Calculated properties

We ran rVV10 on rhombohedral ordered In0.75Ga0.25Se0.5S0.5 (No. 160) (remark: without LO-TO splitting) and found that its top zone-centre optical mode is 270 1/cm.

When monoclinic ordered Ba0.5Sr0.25Ca0.25S (No. 10) (+1.5% uniaxial strain along [100]) is calculated with HSE06, the cell parameter a is 7.624 Å, the length of lattice vector b is 4.324 Å, the lattice parameter c is 7.514 Å, the theoretical density is 3.775 g cm⁻³, the mean NN distance is 3.027 Å and the minimum distance from S to its nearest neighbors is 2.969 Å.